First-principles data

Within one-shot HSE06 on r2SCAN+rVV10 orbitals and geometries, an unsupported 6-cation-layer (100) slab cleaved from ferroelectric o-HfO2 (Pca21) (bulk P along [001], H2O surface density of 2 per 25 Å² on each of the two faces) (remark: not checked against measurements; sensitive to the arrangement of H; the k-mesh can miss a band edge) is found to have an Eea relative to the bulk conduction-band edge (mean of both sides) of 0.74 eV. an unsupported 6-cation-layer (100) slab cleaved from ferroelectric o-Hf0.5Zr0.5O2 (Pca21) (c as the polar axis, Hf layers alternating with Zr layers, each surface carrying 2 adsorbed H2O per 26 Å²) was studied in one-shot HSE06 on r2SCAN+rVV10 orbitals and geometries (remark: not checked against measurements; sensitive to the arrangement of H; the k-mesh can miss a band edge), where its depth of the bulk conduction band minimum below the vacuum level of the positive polar face equals 1.13 eV and its bulk-based EA of the negatively polarized surface equals 1.04 eV. an isolated slab with 8 metal-atom layers built from bulk P42/nmc ZrO2 in the (112) orientation (Miller indices refer to a 3.6 × 3.6 × 5.2 Å cell, 1 O per 37 Å² cell on each surface replaced by 2 F each) was studied in HSE06 on r2SCAN+rVV10 geometries (remark: not checked against measurements; it may have no barrier to the lower form; only metastable; the k-mesh can miss a band edge), where its Eea relative to the bulk conduction-band edge (mean of both sides) equals 3.90 eV. an unsupported ultrathin film of rutile-phase TiO2 (P42/mnm) consisting of 6 cation planes parallel to (100) (2 added O per 54 Å² on each face, bound as peroxide, 2×2 supercell) was studied in r2SCAN+rVV10 (remark: not checked against measurements; the k-mesh can miss a band edge), where its Eea relative to the bulk conduction-band edge (mean of both sides) equals 5.54 eV.